DFT results

Task: estimate the WC result for Zr2S (P6_3/mmc) (uniaxial strain ε = +0.75% along [0001]).
Answer: density of states within about 0.2 eV of the Fermi level 0.476 states/eV per atom

Task: estimate the r2SCAN+D3(BJ) result for TaZrMoS6 (P3m1).
Answer: elastic constant C33 48.02 GPa, elastic constant C44 10.73 GPa and Poisson's ratio (Hill average) 0.264

Q: What does AK13 give for SnGe3Si2N8 (R3m)?
A: The hole mass (harmonic mean over directions) is 0.849 m_e.

Q: What does optB86b-vdW give for TiAu3In2 (P4/mmm)?
A: The computed band gap is 0.00 eV.

Q: What does PET-MAD-S 1.6 (machine-learned potential) give for Ta2GaC (R-3m)?
A: The bulk modulus is 170 GPa.

Q: What does DFT (PBEsol) give for LuPdCuSn (F-43m)?
A: The lowest optical phonon at the zone centre (negative if imaginary) is 97.41 cm⁻¹.

Q: What does HSE06+BSE give for ZnHfO3 (R3c) (uniaxial strain ε = -0.75% along [1-100])?
A: The refractive index at 589 nm with excitons is 2.170.

Q: What does r2SCAN meta-GGA give for Heusler TiCo2Ge ((110) biaxial strain, ε∥ = +2%, ε⊥ = 0)?
A: The density of states within about 0.2 eV of the Fermi level is 0.207 states/eV per atom, the mean Fermi velocity is 4.353 10⁵ m/s, the spin polarisation near the Fermi level is 99.53 %, the largest spin moment on one atom is 1.227 μB, the energy relative to the unstrained cell is 13.46 meV/atom and the mean in-plane stress, positive in tension is 8.376 GPa.

Q: What does r2SCAN meta-GGA give for Mg6SO3Se2 (P1) (biaxial ε∥ = +2%, (100) plane)?
A: The computed band gap is 2.16 eV.

Q: What does HSE06 hybrid DFT give for TaAgNiCu (I-4m2) (using the TaRhNiCu cell parameters)?
A: The computed band gap is 0.00 eV.

Task: estimate the r2SCAN meta-GGA result for Pt2InF8 (C2/m) (biaxial ε∥ = +2%, (010) plane).
Answer: volume 15.7 Å³/atom

Task: estimate the vdW-DF-C09 result for CSe (P2_13) (remark: without LO-TO splitting).
Answer: highest zone-center phonon 780 cm-1

Task: estimate the PET-OMAD-S (machine-learned potential) result for RhPdCuAl (F-43m).
Answer: shear modulus (Hill average) 66.63 GPa, Young's modulus (Hill average) 177.9 GPa, elastic constant C11 223.9 GPa, elastic constant C12 157.6 GPa, elastic constant C44 106.0 GPa and Poisson's ratio (Hill average) 0.335

Q: What does DFT-LDA give for MgCdO2 (R-3m) (biaxial ε∥ = +0.8%, (0001) plane)?
A: The computed band gap is 1.30 eV.

Task: estimate the DFT-LDA result for TiV2Ga3 (Cmmm).
Answer: computed band gap 0.00 eV

Task: estimate the PET-OMAD-S (machine-learned potential) result for niobium gallium carbide MAX phase.
Answer: volume 14.2 Å³/atom

Q: What does HISS+SOC give for ScBiO3 (Cc) (+1.5% biaxial strain in the (100) plane)?
A: The computed band gap is 4.05 eV.

Q: What does HSE06 hybrid DFT give for Cd6BeS7 (R3m)?
A: The computed band gap is 2.31 eV.

Q: What does optB88-vdW give for InAl3P2Sb2 (R3m)?
A: The formation energy is -0.35 eV/atom.

Task: estimate the HSE06 hybrid DFT result for NbVO5 (P4/nmm) (at a pressure of 3 GPa).
Answer: change in volume -3.581 %

Q: What does LAK give for Y2S3 (C2/m) (on the lattice of Sc2S3)?
A: The computed smallest direct gap is 2.115 eV.
When unstrained Y2S3 (monoclinic, P21/m) is measured, the band gap is 2.58 eV.

Task: estimate the HSE06 hybrid DFT result for Ba4Zn (I4/mmm).
Answer: density of states within about 0.2 eV of the Fermi level 1.218 states/eV per atom, shear modulus (Hill average) 6.65 GPa, Young's modulus (Hill average) 16.48 GPa, elastic constant C11 26.73 GPa, elastic constant C12 1.63 GPa and elastic constant C13 6.19 GPa

Q: What does LAK give for BaGaAlS4 (P4/nbm) (remark: doubtful: it includes the strain energy of another functional's geometry)?
A: The formation energy is -1.62 eV/atom.

Q: What does DFT-LDA give for K2LiAlH6 (Fm-3m)?
A: The computed smallest direct gap is 2.978 eV.

Q: What does SCAN+rVV10 give for trimagnesium dinitride (P6_3/mmc)?
A: The volume is 12.4 Å³/atom.

Task: estimate the optB86b-vdW result for V2Al (Cmcm) (remark: doubtful: it includes the strain energy of another functional's geometry).
Answer: formation energy -0.15 eV/atom

Q: What does optPBE-vdW give for MnCdSe2 (R-3m)?
A: The formation energy is -0.33 eV/atom.

Task: estimate the HISS result for MnRu2Sb (Fm-3m).
Answer: lowest optical phonon at the zone centre (negative if imaginary) 207.3 cm⁻¹

Q: What does DFT (PBEsol) give for Sr2MnO2Cl2 (I4/mmm)?
A: The computed band gap is 0.00 eV.

Task: estimate the r2SCAN meta-GGA result for Zr2RuN3 (P-3m1).
Answer: volume 11.1 Å³/atom

Q: What does r2SCAN meta-GGA give for Ca2Au2Ag2SiGe3 (C2)?
A: The density of states within about 0.4 eV of the Fermi level is 0.287 states/eV per atom, the highest zone-centre vibration of the computed cell is 370.1 cm⁻¹ and the energy of mixing from CaAuAgGe2 and CaAuAgSi2 in the I-4m2 structure is -1.222 meV/atom.

Q: What does SevenNet-0 (machine-learned potential) give for GaB2P3 (P3m1) (remark: without LO-TO splitting)?
A: The highest zone-center phonon is 634 cm-1.